Calculated properties

Calculations on a Si atom (bonded to 1 H at 1.47 Å, 2 O at 1.62 to 1.75 Å and 1 Si at 2.32 Å; bonded to the added H; 0.2 Å into the Si from the interface) at interstitial H (charge +1; 0.4 Å into the amorphous SiO2 from the interface) in a stack of SiO2 on Si(001) under 1.5% biaxial tension with r2SCAN ΔSCF on HSE06 geometries (remark: atoms' shifts narrowly missed their lab check; one small model of the interface; includes a wider rearrangement of the stack; the frozen core made Si's shifts 12% too large in test molecules) yield a ΔBE (Si 2p, same atom, with defect minus without) of 0.56 eV.